Simulation summary

HI(ads) → H(ads) + I(ads) over Ir(111) at 2.9 nm⁻² CH2CHCH2 precoverage (in-plane cell area 1.03 nm²) was studied in harmonic transition-state theory on r2SCAN+rVV10//rev-vdW-DF2 (remark: the same calculation in rev-vdW-DF2 missed its lab check on clean surfaces' barriers; an adsorbed state may be short-lived; no saddle, as the path falls straight to the products), where its log10 of the forward rate coefficient in s⁻¹ at 200 °C equals 12.7, its log10 of the forward rate coefficient in s⁻¹ at 300 °C equals 12.8 and its log10 of the forward rate coefficient in s⁻¹ at 400 °C equals 12.8.
the reaction Rh(EtCp)(cod)* → Rh(cyclo[CH2CH2CHCHCH2CHCHCH])(EtCp)* + H* on Rh(111) precovered with 10.2 H per nm² (1.57 nm² cell, cod: 1,5-cyclooctadiene) was studied in harmonic transition-state theory on RPBE//rev-vdW-DF2 (remark: may be too fast, as any rise to the separated fragments isn't counted; the reactant is unbound in this method, so this means little), where its log10 of the forward rate coefficient in s⁻¹ at 200 °C equals 5.7, its log10 of the forward rate coefficient in s⁻¹ at 300 °C equals 6.9 and its log10 of the forward rate coefficient in s⁻¹ at 400 °C equals 7.8.
CH3C(CH2)(CH3)N(ads) → CH3C(CH2)CH3(ads) + N(ads) on Mo(110) at a B precoverage of 23.2 nm⁻² (in-plane cell area 1.12 nm²) was studied in harmonic transition-state theory on rev-vdW-DF2 (remark: this method missed its lab check on clean surfaces' barriers), where its log10 of the forward rate coefficient in s⁻¹ at 200 °C equals 2.5, its log10 of the forward rate coefficient in s⁻¹ at 300 °C equals 4.5, its log10 of the forward rate coefficient in s⁻¹ at 400 °C equals 5.9 and its base-10 logarithm of the per-site reverse rate constant in s⁻¹ at 300 °C and unit coverages equals 1.3.
Within harmonic transition-state theory on rev-vdW-DF2, the reaction RuCl2(CO)3* → RuCl(CO)3* + Cl* on Ru(0001) precovered with 7.9 NH per nm² (1.02 nm² cell) (remark: this method missed its lab check on clean surfaces' barriers; the layer rearranges into a higher form than its reference, and a lower one may exist; the barrier may be too high, as the path starts above the reactants' lowest state; may be too fast, as any rise to the separated fragments isn't counted) is found to have a log10 of the forward rate coefficient in s⁻¹ at 200 °C of 5.5, a log10 of the forward rate coefficient in s⁻¹ at 300 °C of 6.8 and a log10 of the forward rate coefficient in s⁻¹ at 400 °C of 7.8.